Simulation summary

| Formula | Symmetry | Case | Method | Remark | Highest zone-center phonon frequency [cm-1] |
|---|---|---|---|---|---|
| ScO2 (scandium dioxide) | P-1 | under uniaxial strain of +1% in the [001] direction | MACE-MPA-0 (machine-learned potential) | without LO-TO splitting | 1006 |